When KSrCuBr5 (C2/c, No. 15) is calculated with r2SCAN+U+rVV10, the field gradient Vzz (K) is 1.66 ×10²¹ V/m², the field gradient's asymmetry (K) is 0.96, the quadrupole coupling size (K) is 2.42 MHz, the highest NQR line (K) is 1.39 MHz, the field gradient Vzz (Sr) is -4.67 ×10²¹ V/m² and the field gradient's asymmetry (Sr) is 0.47.

We ran DFT-r2SCAN on Sm4Pd4Si3 (C2/c, No. 15) and found that its mean Bader basin volume (Sm) is 18.6 Å³, its mean Bader basin volume (Pd) is 21.8 Å³ and its mean Bader basin volume (Si) is 19.6 Å³.